DFT results

smithsonite (ZnCO$_{3}$) by LDA → electron effective mass 0.68 m0